[hybrid DFT (HSE06)] Y2AlGaO6 (space group P21/c): average distance d_avg from Ga to the 6 nearest atoms = 1.988 angstrom, average distance d_avg from Al to the 6 nearest atoms = 1.914 angstrom
[hybrid DFT (HSE06)] K1 O3 Ta1 (space group C2/c, no. 15), (010) face, 10.6 Å thin film: average nearest-neighbour interatomic distance = 1.992 angstrom, slab thickness between the outermost nuclei = 10.79 angstrom, minimum nearest-neighbour distance = 1.774 angstrom
[r2SCAN+D3(BJ)-ATM] LaScZn2 (space group P4/mmm), Ca substituting for La, 1 in 8: ΔE_sub = 0.14 eV
[DFT (r2SCAN)] Au1 Cs3 O1 (space group P63/mmc, no. 194), (10-10) face, 13.4 Å thin film: VBM depth below vacuum = 2.93 eV
[DFT (PBEsol)] InLaGa (space group P-62m): V/N = 24.8 A^3/atom
[DFT (PBEsol)] Sr2AuAl7 (space group P4mm), Ga substituting for Al (site 1 of 5), 1 in 28: DOS within ~0.4 eV of E_F = 0.298 states/eV per atom
[rVV10] Hf2 S8 Sn1 Zr1 (space group C2/m, no. 12), sheet, 1L: electron affinity = 5.75 eV
[SevenNet-0 (machine-learned potential)] Al2 La1 Sc1 (space group Fm-3m, no. 225), neutral missing Sc atom (v_Sc), vs. pure elements, 32 atoms/cell: E_form = 2.08 eV
[SCAN] C1 Cr1 N1 Zr1 (space group R3m, no. 160) (remark: not the ground state): DOS within ~0.4 eV of E_F = 0.231 states/eV per atom, spin polarization near the Fermi level = 51.84 %, largest local spin magnetic moment μ_spin = 2.731 Bohr magnetons
[DFT (PBEsol)] Ga3AlN3P (space group Pm), Zn substituting for Ga (site 1 of 3), 1 in 12: ΔE_sub = 0.56 eV
[HSEsol] Rh3Ni (space group Pmmm), (110) surface, 8.6 Å film: calculated bandgap energy = 0.00 eV
[hybrid DFT (HSE06)] Ag1 Mg1 Y2 (space group P4/mmm, no. 123), (110) face, 10.4 Å thin film (remark: doubtful: it includes the strain energy of another functional's geometry): surface energy per unit area = 1.04 J/m^2
[AM05] Fe1 Ir3 (space group Pm-3m, no. 221), substitutional Mg impurity at the Fe site (Mg_Fe), site fraction 1/8 (remark: doubtful): total magnetization of the cell = 16.09 Bohr magnetons
[hybrid DFT (HSE06)] Au1 Cu2 La1 (space group R3m, no. 160), (11-20) face, 6.4 Å thin film (remark: doubtful: it includes the strain energy of another functional's geometry): surface energy per unit area = 0.99 J/m^2
[DFT (LDA)] Pd1 Pt3 W2 (space group Pmm2, no. 25), (110) face, 9.0 Å thin film: work function Φ = 5.58 eV
[DFT (PBEsol)] NiAs-type TiSe (space group P63/mmc), Mn substituting for Ti, 1 in 18 (remark: doubtful: it relaxed to a cell whose proportions differ from the given one's by over 8%): DOS within ~0.4 eV of E_F = 0.641 states/eV per atom, spin polarization near the Fermi level = 0.73 %, total magnetization of the cell = 3.043 Bohr magnetons, largest local spin magnetic moment μ_spin = 3.404 Bohr magnetons
[DFT (r2SCAN)] Mo3 W4 (space group C2/m, no. 12), (001) face, 15.6 Å thin film: calculated bandgap energy = 0.00 eV
[SCAN+rVV10] Al1 V2 (space group I4/mmm, no. 139): DOS within ~0.4 eV of E_F = 0.910 states/eV per atom
[DFT (r2SCAN)] In1 S1 Sb1 (space group Cm, no. 8), sheet, 1L (remark: doubtful): electron affinity = 5.22 eV
[BLYP] Ca1 Ru1 Sn1 (space group P4/nmm, no. 129), (100) face, 9.0 Å thin film (remark: doubtful: it includes the strain energy of another functional's geometry): surface energy per unit area = 0.79 J/m^2
[PBEsol+DMFT] half-Heusler ScNiBi (space group F-43m, no. 216): calculated bandgap energy = 0.00 eV
[TM] Ge1 S2 Se2 Sn1 (space group Cm, no. 8), sheet, 2-layer stack (remark: doubtful): effective mass of electrons = 0.36 m_0
[DFT (PBEsol)] Al1 Ge1 H1 Sr1 (space group P3m1, no. 156), substitutional Hg impurity at the Al site (Hg_Al), site fraction 1/18 (remark: doubtful: it includes the strain energy of another functional's geometry): ΔE_sub = 0.70 eV
[DFT (r2SCAN)] Ca2 Mg1 O7 Si2 (space group P-421m, no. 113), substitutional Au impurity at the Mg site (Au_Mg), site fraction 1/4: total magnetization of the cell = 1 Bohr magnetons, largest local spin magnetic moment μ_spin = 0.345 Bohr magnetons